First-principles data

According to LAK on r2SCAN geometries, a Ga atom (bonded to 5 O; 2.63 Å from the defect) at an O vacancy (charge +2; the missing O was bonded to 1 In and 2 Ga; nearest metals In at 2.1 Å, Ga at 2.3 Å, Ga at 2.5 Å, Ga at 2.6 Å and Ga at 3.5 Å) in a-In–Ga–Zn–O with cation ratio In:Ga:Zn = 2:3:1 (remark: such values missed their lab check; a learned potential made the glass; the sign means little, as η is near 1) has a NQCC C_Q for Ga-71 of -6.2 MHz.

According to r²SCAN, B segregated at the Σ9 (114)[11̄0] symmetric tilt grain boundary in bcc Mo (solute coverage of one atom per 0.84 nm²) (remark: not checked against measurements) has a solute energy at the most stable free-surface site on either side of the fracture, relative to interstitial solution in bulk Mo (negative = segregates) of -3.00 eV.

At the HSE06 level, the Fe-vacancy pair (Fe_Ga–Va_Ga) in wurtzite GaN (P6₃mc) (charge -2, spin 3, about C1 symmetry, nucleus: Ga with 4 N at 1.86 to 1.98 Å, 3.13 Å from the atom with the most spin, mean of 2 alike) shows a ⁶⁹Ga quadrupole coupling constant of -24.5 MHz, an electric field gradient asymmetry parameter of 0.18, a Voronoi atomic spin population ρ of 0.021 electrons, a s contribution to the site's PAW-sphere spin magnetisation of 0.004 electrons, a N_p↑ − N_p↓ in the atom's PAW sphere of 0.011 electrons and a d-orbital spin population in the atom's PAW sphere of 0.008 electrons.

At the r²SCAN level, an O atom (bonded to 1 In and 2 Ga; 3.31 Å from the defect) at an O vacancy holding two H (charge +2; as one H on metal and a hydroxyl; the missing O was bonded to 3 Zn; nearest metals Zn at 1.8 Å, Zn at 2.2 Å, Zn at 2.5 Å, Zn at 3.2 Å and In at 3.7 Å) in melt-quenched amorphous InGaZnO₄ (quench rate 270 K/ps) (remark: such values missed their lab check; a learned potential made the glass) shows a C_Q(¹⁷O) of 4.30 MHz and a quadrupolar asymmetry parameter η_Q of 0.70.

According to r2SCAN ΔSCF on HSE06 geometries, an added O atom (bonded to 1 O at 1.42 Å and 1 Si at 1.68 Å with an angle of 105°; 1.3 Å into the amorphous SiO2 from the interface) at interstitial O (charge 0; 1.3 Å into the amorphous SiO2 from the interface) in a stack of orthorhombic HfO2(100) on amorphous SiO2 (remark: atoms' shifts narrowly missed their lab check; one small model of the interface; a final state kept from drawing electrons into an empty level; includes this model's interface dipole) has a core-level O 1s binding-energy shift (relative to the mean line inside the orthorhombic HfO2 without the defect) of 2.67 eV.

According to ωB97M-V/SMD//B3LYP-D4, the aqueous cleavage of the Si-O bond of SiH-O at a corner of the cage Si4O6, whose other corners bear H (a cluster model of hydrogen silsesquioxane) by HF with H3O⁺ (3 further explicit waters, etchant at 1 mol/L, its parts already together, associative path) (remark: this method missed its lab check; the change with temperature is unreliable) has a Gibbs free energy barrier at 80 °C (largest rise from the reactants or any preceding minimum) of 56.2 kJ/mol and a common logarithm of the transition-state theory (TST) rate per bond per second with 1 molar pre-associated etchant at 80 °C of 4.6.

At the transition-state theory on rev-vdW-DF2//r2SCAN+rVV10 level, the reaction [C5H7O2]* + Hf(NMe2)4 → NMe2* + [C5H7O2]Hf(NMe2)3* (Hf(NMe2)4 = tetrakis(dimethylamido)hafnium) at a full inhibitor layer of acetylacetone (enol) (bound by Hacac → C5H7O2* + ½ H2; 2.7 per nm²), less one molecule per cell, on bare copper(111) (1.48 nm² slab cell, gas phase at 10 Pa) (remark: not checked against measurements; from a constrained structure, not a true saddle; with estimated vibrations) shows a log10(r_fwd / s⁻¹) per site at 250 °C, reverse reaction neglected of 3.3.

According to PBEsol + Landauer transport, the Σ57 (445)[1-10] symmetric tilt grain boundary in fcc Ir (remark: the same calculation in r2SCAN missed its lab check) has an area-specific resistance of 0.388 fΩ m², an electron reflection coefficient R (mean) of 42.8 % and a Landauer conductance per unit cross-sectional area of 1.104 ×10¹⁵ S/m².

At the RPBE//rev-vdW-DF2 level, monoclinic TaF₅ (C2/m) (remark: not checked against measurements; has imaginary modes) shows a formation free energy at 200 °C including harmonic vibrational contributions, with solid Ta and F₂ gas at 1 bar as reference states of -2.809 eV/atom, a formation free energy at 300 °C including harmonic vibrational contributions, with solid Ta and F₂ gas at 1 bar as reference states of -2.746 eV/atom and a formation free energy at 400 °C including harmonic vibrational contributions, with solid Ta and F₂ gas at 1 bar as reference states of -2.683 eV/atom.

According to transition-state theory on optB88-vdW//r2SCAN+rVV10, the reaction Ru(EtCp)2 → C14H17Ru* + H* (by C-H scission, on the surface's metal atoms; Ru(EtCp)2 = bis(ethylcyclopentadienyl)ruthenium) at a full inhibitor layer of 3-hexyne (bound by hexyne → C6H9* + ½ H2; 2.8 per nm²), less one molecule per cell, on bare TiN(100) (1.78 nm² cell, gas at 10 Pa) (remark: not checked against measurements; assumes that the H is carried off; its electronic state is in doubt; with estimated vibrations) has a log10 of the net rate per site in s⁻¹ at 150 °C, ignoring competing reactions of -7.6, a log10 of the net rate per site in s⁻¹ at 250 °C, ignoring competing reactions of -6.2 and a log10 of the net rate per site in s⁻¹ at 350 °C, ignoring competing reactions of -5.4.

At the r²SCAN level, rhombohedral LiNbO₃ (R3c) (LiNbO₃-type crystal, [11̄00] shear loading on (0001), cell otherwise free to relax) shows a shear force per unit deformed area at 15% shear strain of 6.26 GPa, a shear force per unit deformed area at 15.8% shear strain of 6.30 GPa, a shear force per unit deformed area at 16.6% shear strain of 6.15 GPa and a shear force per unit deformed area at 17.5% shear strain of 6.00 GPa.

According to PBEsol ΔSCF on r2SCAN+rVV10 geometries, a Zr atom (bonded to 4 Br) of gaseous zirconium tetrabromide (ZrBr4) (isolated molecule) (remark: its lab check passed, but lacked some of these elements; less sure for a transition metal in a compound) has a Zr 3d5/2 chemical shift referenced to the zirconium atom bonded to 4 Cl in the free ZrCl₄ molecule of -0.55 eV.

According to transition-state theory on HSE06-D3(BJ)//r2SCAN+rVV10, the reaction O-[C3H9Si]* + InCp → O-In* + [C3H9Si]C5H5 (InCp = (cyclopentadienyl)indium) at a full inhibitor layer of (dimethylamino)trimethylsilane (bound by SiMe3(NMe2) + H* → SiC3H9* + C2H7N; 2.8 per nm²), less one molecule per cell, on amorphous SiO₂ with 4.1 OH/nm² (1.45 nm² slab cell, gas phase at 10 Pa) (remark: not checked against measurements; one patch of a glass that a learned potential made; the slab has a lower form; with estimated vibrations) has a lg(k/s⁻¹) for the reaction starting from the adsorbed state, 250 °C of -12.8.

According to harmonic transition-state theory on r2SCAN+rVV10//rev-vdW-DF2, conversion of adsorbed cyclic CCCHCHCH into adsorbed CHCHCHCC on Al₃Ta(110) with Al termination (remark: the same calculation in rev-vdW-DF2 missed its lab check on barriers) has a log10 of the forward rate coefficient in s⁻¹ at 200 °C of -2.8, a log10 of the forward rate coefficient in s⁻¹ at 300 °C of 0.0, a log10 of the forward rate coefficient in s⁻¹ at 400 °C of 2.0 and a log10 of the reverse rate constant in s⁻¹ at 300 °C of 1.3.

At the transition-state theory on ωB97M(2)//PBE0-D3(BJ) level, the gas-phase reaction NiHCl → Ni + HCl (remark: not checked against measurements; the saddle lies below the separated products; a ground state's spin is unsure; the program warned about an electronic state) shows a log10 of the first-order rate coefficient at the high-pressure limit, in s⁻¹, at 200 °C of -5.2, a log10 of the first-order rate coefficient at the high-pressure limit, in s⁻¹, at 300 °C of -1.7 and a log10 of the first-order rate coefficient at the high-pressure limit, in s⁻¹, at 400 °C of 0.7.

According to rev-vdW-DF2, an ordered monolayer of the alcohol C18H38O (R-OH → RO* + H*, R = octadecyl, H* on a surface anion) on pristine (001) facet of monoclinic-phase HfO₂ (2.53 molecules per square nanometre, with 2 in the computational cell) (remark: this kind of calculation missed its lab check) has a monolayer thickness (top atom of the uncoated surface to top atom of the molecules, excluding H) of 11.1 Å.

According to ωB97M-V//ωB97X-D3(BJ), gaseous MoOF⁻ (triplet, anion of: fluorooxomolybdenum) has an electronic spin-state splitting E_quintet − E_triplet of 0.43 eV.

According to PBEsol, hexagonal ZnO (P6₃mc) (wurtzite-type, stretched along [0001] with transverse and shear stresses relaxed to zero) (remark: not checked against measurements) has an engineering tensile strain at peak stress of 16.5 %.

At the PBEsol on r2SCAN+rVV10 geometries level, an unsupported (1̄11) nanosheet comprising 5 cationic layers of m-Hf₀.₅Zr₀.₅O₂ (P21/c) (Hf/Zr alternating plane by plane, after adsorption of 6 H₂O per side per 44 Å² cell) (remark: not checked against measurements; some molecules are loosely bound and turn easily; sensitive to the arrangement of H) shows an absolute vacuum-level difference between the two surfaces of 0.03 eV.

At the ωB97M-V//ωB97X-D3(BJ) level, the loss of F⁻ on electron attachment to an isolated CF₃OCF=CF₂ molecule to leave neutral CF₂OCFCF₂ (parent molecule: perfluoro(methyl vinyl ether)) (remark: not checked against measurements) shows a thermodynamic threshold energy at 0 K of 2.16 eV.

According to rev-vdW-DF2, Ru(dmpd) adsorbed on Ru(0001) (dmpd: 2,4-dimethylpentadienyl) has a minimum Ru(ads)-Ru(surf) bond distance of 2.30 Å, a nearest surface Ru distance from adsorbate C of 2.23 Å, a longest Ru-C bond length in the adsorbate of 2.22 Å, a maximum C–C bond distance in the adsorbate of 1.51 Å and a d(C–H) in the adsorbate of 1.14 Å.

According to ωB97X-D3(BJ), an intermediate of the gas-phase reaction Al(CH3CH(CH3)O)(CH3)2 + Si(OH)3(Si(OH)3) → Al(Si(OH)3)(CH3)2 + Si(OH)3(OCH(CH3)2) (singlet, whose only reacting bonds are the old Al-O and the new Si-O; second reactant: a molecular model of an oxygen vacancy, which is an Si-Si bond; surface modeled: silica) has a ΔS(298 K, 1 bar) relative to separated reactants of -232.1 J/(mol K), an aluminum–oxygen interatomic distance for the additional bond joining the reactants of 1.82 Å, an Al-O Mayer bond order (extra bond between the reactants) of 0.77 and a Hirshfeld fragment charge (first reactant) of 0.12 e.

According to ωB97X-D3(BJ), the transition state of the gas-phase reaction Ru(cymene) + Si(NH2)4 → RuH(NHSi(NH2)3)(cymene) (triplet path; second reactant: a molecular model of an amino group; surface modeled: silicon nitride; cymene: p-cymene) (remark: another of the model's groups binds in the highest saddle, which may lie too low) has a modulus of the imaginary frequency ω‡ of 1170 cm⁻¹, a Hirshfeld fragment charge (first reactant) of 0.12 e and an excess of spin-up over spin-down electrons on the first reactant's atoms of 1.64.

At the ωB97M-V/C-PCM//B3LYP-D4 level, H₃O⁺-assisted hydrolysis of WO₂(OH)–OWO₂OH (a cluster mimicking WO₃) at the W–O bond in water (microsolvated by 3 additional H2O, c(etchant) = 1 mol/L, bond hydrolysis) (remark: this method missed its lab check; probably too high, as the hydronium must stay beside the bond; the metal has fewer neighbors than in many solids, so may react far more easily than its film; the metal may hold too few waters; ωB97M-V's barriers on metals are below measured ones; forms with a further bridge, which can be much lower, were left out) shows a Gibbs free energy barrier at 25 °C (largest rise from the reactants or any preceding minimum) of 68.8 kJ/mol and a decadic logarithm of the Eyring–Polanyi rate per bond in s⁻¹ at 25 °C with etchant at 1 mol dm⁻³ of 0.7.